Computed values

crystal; symmetry; system; theory; result
BaYZn2Ge2; P-3m1; (11-20) surface, 6.4 Å film; r²SCAN+SOC; mean density of states in a window of roughly ±0.2 eV centred on E_F 0.429 states/eV per atom
MnIr2Al3; P4/mmm; Pb_Al center (8-fold site), 1-in-12 replacement; LDA; "mean density of states in a window of roughly ±0.4 eV centred on E_F 0.382 states/eV per atom; spin polarization P close to the Fermi level -23.38 %; net spin magnetisation per cell 9.291 Bohr magnetons; largest atomic spin magnetic moment 2.274 Bohr magnetons"